baddeleyite-type hafnium(IV) oxide, barium-vacancy pair (Ba<sub>Hf</sub>–Vac<sub>O</sub>), 3-fold Hf-coordinated O site, mean distance 2.08 Å, total magnetic moment 1 μB for q = +1 and 0 μB for q = 0; HSE06 (remark: one charge is never the lowest (negative U); such energies were too low in their lab check); vertical PL energy, conduction band electron captured by the defect at q = +1 3.62 eV
HfZrO4 in Pc, vacancy of O next to interstitial H, on the O site with 2 Hf + 2 Zr neighbours at a mean 2.19 Å, net spin 1 μB at charge 0 and 0 μB at charge -1, in a metastable form at charge 0; DD-r²SCAN (remark: one charge is never the lowest (negative U); the host also self-traps holes; such values missed their lab check); photon energy of vertical emission on hole capture at charge -1, if radiative 4.09 eV; vertical valence-band-to-defect transition energy, initial charge 0 6.14 eV